Simulation summary

Within RPBE//r2SCAN+rVV10, the reaction BCl3(g) + H* → BCl2* + HCl(g) (exchange with a surface group; the two bonds swap partners) at a surface Ge atom on H-covered Ge(111) (1.25 nm² cell) (remark: not checked against measurements) is found to have an Ea from the adsorbed state of 1.50 eV, an apparent barrier referenced to separated reactants of 1.95 eV, a backward barrier from the adsorbed products of 1.03 eV and a ΔE‡_overall, largest rise from any state to a subsequent one, desorption step included of 1.95 eV. one In atom on free-standing pristine monolayer 1T-SnS2 (at its deepest site) was studied in r2SCAN+rVV10 (remark: the spin state depends on the k-mesh), where its Hirshfeld spin moment of In equals 0.01 μ_B and its net spin moment equals 1 μ_B. Br atom transfer from adsorbed SiBrN(CH3)2 to the Si-terminated (112) surface of tetragonal MoSi2, leaving SiN(CH3)2* was studied in r2SCAN+rVV10//rev-vdW-DF2 (remark: not checked against measurements), where its reaction energy E_rxn, non-interacting separate adsorbates equals 0.02 eV. Within r2SCAN + a Boltzmann size-effect model, Pd2Be (I4/mmm) (averaged over orientations, single crystal with fully diffuse surfaces) (remark: not checked against measurements; its bulk resistivity comes from a calculation that missed its lab check) is found to have a resistivity of a 5 nm wide square wire at 295 K of 21.4 μΩ·cm, a resistivity of a 10 nm wide square wire at 295 K of 12.6 μΩ·cm, a resistivity of a 20 nm wide square wire at 295 K of 8.08 μΩ·cm and a resistivity of a 50 nm wide square wire at 295 K of 5.28 μΩ·cm.